Computed values

BaZnTe2O7 [Ama2] | DFT (r2SCAN) | shear modulus: 43 GPa | Young's modulus: 112 GPa
BaErCd4 [P6/mmm] | DFT (r2SCAN) | shear modulus: 20 GPa | Young's modulus: 51 GPa
Ti4Ni3 [R-3] | DFT (r2SCAN) | shear modulus: 36 GPa | Young's modulus: 100 GPa
Cu2C6N5H4Br [Cc] | r²SCAN+rVV10 | shear modulus: 18 GPa | Young's modulus: 47 GPa
Fe5Ge2 [C2/m] | DFT (r2SCAN) | shear modulus: 55 GPa | Young's modulus: 147 GPa
SiP2O7 [P63/m] | DFT (r2SCAN) | shear modulus: 74 GPa | Young's modulus: 177 GPa
La2CuGa [Pmmn] | DFT (r2SCAN) | shear modulus: 17 GPa | Young's modulus: 45 GPa
CsGaS2-mC16 [C2/c] | r²SCAN+rVV10 | shear modulus: 9 GPa | Young's modulus: 23 GPa
GdZn3N3 [P63/mmc] | DFT (r2SCAN) | shear modulus: 86 GPa | Young's modulus: 217 GPa
CaPaF6 [P321] | DFT (r2SCAN) | shear modulus: 37 GPa | Young's modulus: 97 GPa
lead aluminate (PbAl2O4) [Ama2] | DFT (r2SCAN) | shear modulus: 41 GPa | Young's modulus: 105 GPa
Na2Si2S5 [Cmcm] | r²SCAN+rVV10 | shear modulus: 6 GPa | Young's modulus: 17 GPa
Pt2TlSb3 [Pm] | DFT (r2SCAN) | shear modulus: 32 GPa | Young's modulus: 87 GPa
ZrTa2N [P4/nmm] | DFT (r2SCAN) | shear modulus: 81 GPa | Young's modulus: 216 GPa
Li5Ag [C2/m] | DFT (PBEsol) | shear modulus: 9 GPa | Young's modulus: 24 GPa
CaIr2GaSi [P4/nmm] | DFT (r2SCAN) | shear modulus: 58 GPa | Young's modulus: 155 GPa
ScMgMo [P4/nmm] | DFT (r2SCAN) | shear modulus: 47 GPa | Young's modulus: 117 GPa
KInCr2O8 [C2/m] | DFT (r2SCAN) | shear modulus: 16 GPa | Young's modulus: 40 GPa
Y2AuAl [Amm2] | DFT (r2SCAN) | shear modulus: 35 GPa | Young's modulus: 90 GPa
Ca2In2S5 [P-3m1] | r²SCAN+rVV10 | shear modulus: 17 GPa | Young's modulus: 46 GPa
Ag2CuMnO4 [C2/m] | r²SCAN+U | shear modulus: 35 GPa | Young's modulus: 98 GPa
CoPtSn4 [P4/mmm] | DFT (r2SCAN) | shear modulus: 39 GPa | Young's modulus: 105 GPa
Ca8Ga8O19 [Cm] | DFT (r2SCAN) | shear modulus: 67 GPa | Young's modulus: 174 GPa
Fe8Si [I4/mmm] | DFT (r2SCAN) | shear modulus: 34 GPa | Young's modulus: 95 GPa